Calculated properties

According to r²SCAN, InAl2P3 in P3m1 (at 2 GPa) has a frequency of the lowest Γ-point optical mode (negative values denote imaginary frequencies) of 67.08 cm⁻¹, an isotropic average of the lattice thermal conductivity tensor at 300 K of 37.75 W/m-K, a κL (⊥ c, 300 K) of 45.85 W/m-K, a lattice contribution to the c-axis thermal conductivity at 300 K of 21.56 W/m-K and a κl,avg (300 K, no isotope scattering) of 37.84 W/m-K.
At the GGA-PBEsol level, Cd3ZnSTe3 in R3m ((11-20) plane strained biaxially by -3%) shows a frequency of the lowest Γ-point optical mode (negative values denote imaginary frequencies) of 21.15 cm⁻¹.
According to LDA, NaPbIrH6 in F-43m has a frequency of the lowest Γ-point optical mode (negative values denote imaginary frequencies) of 72.30 cm⁻¹.
According to r2SCAN+D3(BJ), YFBr2 in P6_3/mmc has a frequency of the lowest Γ-point optical mode (negative values denote imaginary frequencies) of 18.24 cm⁻¹.
According to r²SCAN, Li2GeSe3 in Imm2 (+2% biaxial strain in the (001) plane) has a frequency of the lowest Γ-point optical mode (negative values denote imaginary frequencies) of 55.22 cm⁻¹.
According to PET-OMat-S (machine-learned potential), VTiSn2C4 in P3m1 (lattice parameters set to HfTiSn2C4 values) has a frequency of the lowest Γ-point optical mode (negative values denote imaginary frequencies) of 54.85 cm⁻¹.
According to r2SCAN+D3(BJ), K2NaLiSSe in Pmm2 ((100) plane strained biaxially by +0.5%) has a frequency of the lowest Γ-point optical mode (negative values denote imaginary frequencies) of 80.81 cm⁻¹, an average electronic part of the relative permittivity of 3.468 and a long-wavelength refractive index n∞ averaged over polarisation directions of 1.862.
At the HSE level, CsCa2TaO5 in Immm shows a frequency of the lowest Γ-point optical mode (negative values denote imaginary frequencies) of 86.71 cm⁻¹.
At the GGA-PBEsol level, RbAgSi2 in P4/mmm shows a frequency of the lowest Γ-point optical mode (negative values denote imaginary frequencies) of 27.58 cm⁻¹.
According to HSE, AgCNS in Pnnm (+1.5% (001) biaxial strain, out-of-plane dimension fixed) has a frequency of the lowest Γ-point optical mode (negative values denote imaginary frequencies) of 17.73 cm⁻¹.
At the MACE-MPA-0 (machine-learned potential) level, Nb3P2 in P4/mbm shows a frequency of the lowest Γ-point optical mode (negative values denote imaginary frequencies) of 89.15 cm⁻¹.
At the GAM level, CaAuZn2Si in I4mm shows a frequency of the lowest Γ-point optical mode (negative values denote imaginary frequencies) of 82.30 cm⁻¹.
At the GGA-PBEsol level, Be2Hg5Te7 in R3m shows a frequency of the lowest Γ-point optical mode (negative values denote imaginary frequencies) of 14.96 cm⁻¹.
According to rev-vdW-DF2, InAl3As4 in P3m1 has a frequency of the lowest Γ-point optical mode (negative values denote imaginary frequencies) of 43.01 cm⁻¹.
According to GGA-PBEsol, Cd4MgS4Se in R3m (+2.4% biaxial strain in the (11-20) plane) has a frequency of the lowest Γ-point optical mode (negative values denote imaginary frequencies) of 29.23 cm⁻¹.
According to GGA-PBEsol, Cs2PtCl2Br2 in Pmm2 (-3% (001) biaxial strain, out-of-plane dimension fixed) has a frequency of the lowest Γ-point optical mode (negative values denote imaginary frequencies) of 53.31 cm⁻¹, an average electronic part of the relative permittivity of 3.016 and a long-wavelength refractive index n∞ averaged over polarisation directions of 1.737.